| Compound | System | Theory | Remark | Activation energy Ea measured from the adsorbed state [eV] | Saddle-point energy relative to the reactant asymptote [eV] | Reverse activation energy relative to the adsorbed products [eV] | Overall kinetic barrier (largest E_later − E_earlier over all pairs of states, counting desorption) [eV] |
|---|---|---|---|---|---|---|---|
| β-Si3N4(0001) terminated with 6.0 NH2 and 6.0 NH groups per nm² | reaction N-ZrCl2(NH2)* + NH3 → N-ZrCl(NH2)2* + HCl (co-reactant's ligand exchange; following N-H* + ZrCl4 → N-ZrCl3* + HCl and then N-ZrCl3* + NH3 → N-ZrCl2(NH2)* + HCl; the grafted Zr is bonded to one N and three NH2 of the surface), 1.50 nm² cell | RPBE//r2SCAN+rVV10 | r2SCAN+rVV10 missed its lab check on barriers | 1.36 | 1.12 | 1.18 | 1.51 |